[DFT (LDA)] trigonal GePb₈C₃ in P3m1: density of states N(E) averaged over approximately E_F ± 0.4 eV = 0.428 states/eV per atom
[DFT-PBEsol] trigonal Ni₂Au₃CuSn₆ in P3̄1c: density of states N(E) averaged over approximately E_F ± 0.4 eV = 0.398 states/eV per atom
[DFT (LDA)] cubic Ni₄AgSe₈ in F4̄3m, +2.4% uniaxial strain along [111], other dimensions held: density of states N(E) averaged over approximately E_F ± 0.4 eV = 0.633 states/eV per atom
[HISS] cubic Fe₇InCN in F4̄3m (remark: doubtful: the cells may be in different spin or electronic states, so their differences needn't come from the stated change): density of states N(E) averaged over approximately E_F ± 0.4 eV = 0.272 states/eV per atom, degree of spin polarisation around E_F = -41.27 %, maximum spin magnetic moment on a single atom = 3.132 μ_B
[DFT-HSE06] triclinic Cd₂Sn₂HgTe₅ in P1: density of states N(E) averaged over approximately E_F ± 0.4 eV = 0.220 states/eV per atom
[DFT-PBEsol] orthorhombic Hf₂ZrTaW₄Si₄ in Amm2: density of states N(E) averaged over approximately E_F ± 0.4 eV = 0.656 states/eV per atom, Voigt–Reuss–Hill shear modulus = 115.5 GPa, VRH-averaged elastic modulus E = 294.3 GPa, Hill-averaged Poisson ratio = 0.275, polycrystalline P-wave velocity = 5.342 km s⁻¹, polycrystalline transverse sound velocity = 2.977 km s⁻¹
[TM] monoclinic Cu₂Sn₂Te₃ in P2₁/c, at 1 GPa: density of states N(E) averaged over approximately E_F ± 0.4 eV = 0.296 states/eV per atom
[HSEsol] orthorhombic Ti₄Mn₂Rh₄Au₂Al₃Ga in Fmm2, +1.5% uniaxial strain along [010]: density of states N(E) averaged over approximately E_F ± 0.4 eV = 0.259 states/eV per atom
[DFT-HSE06] U2RhMg8 in P4/mmm: density of states N(E) averaged over approximately E_F ± 0.4 eV = 0.721 states/eV per atom, degree of spin polarisation around E_F = 18.02 %, maximum spin magnetic moment on a single atom = 2.484 μ_B
[DFT-HSE06] orthorhombic AlCoAg₁₄ in Cmmm: density of states N(E) averaged over approximately E_F ± 0.4 eV = 0.228 states/eV per atom, degree of spin polarisation around E_F = -2.14 %, maximum spin magnetic moment on a single atom = 2.051 μ_B
[DFT-r2SCAN] trigonal Sr₃Sc₂HfO₉ in P3̄m1: density of states N(E) averaged over approximately E_F ± 0.4 eV = 0.710 states/eV per atom
[DFT-r2SCAN] tetragonal metallic lead (Pb) in I4/mmm: density of states N(E) averaged over approximately E_F ± 0.4 eV = 0.488 states/eV per atom, Voigt–Reuss–Hill shear modulus = 10.49 GPa, VRH-averaged elastic modulus E = 29.16 GPa, C11 = 60.80 GPa, C12 = 31.05 GPa, C13 = 41.26 GPa; vs measured: Pb (Fm-3m): Young's modulus 16 GPa; Pb (fcc, Fm-3m): shear modulus 5.59 GPa